{"formula": "C8H10N2", "sg": "P21/c", "xc": "HSE", "calculated band-gap energy [eV]": 7.59}